Simulation summary

KGaF4 [I-4m2], (100) surface, 3.7 Å film by PET-MAD-S 1.6 (machine-learned potential) => γ_surf 0.28 J m⁻²